DFT results

Q: What does r²SCAN+rVV10 give for a surface Ru atom (bonded to O and 9 Ru, and to I of the adsorbate; 1.1 Å below the adsorbate-free surface's top heavy atom; one of 3 alike) beside intact adsorbed HfI4 on Ru(0001), with a quarter layer of O in hcp hollows (2×2) (coverage 0.99 per nm²) (remark: partly dissociated, with a bond stretched by over 18%; a bond of the surface opens)?
A: The bond distance R(Ru–O) is 2.02 Å, the Ru-Ru bond length (min) is 2.60 Å, the longest Ru–Ru bond is 2.81 Å and the ruthenium–iodine bond distance to the adsorbate is 2.76 Å.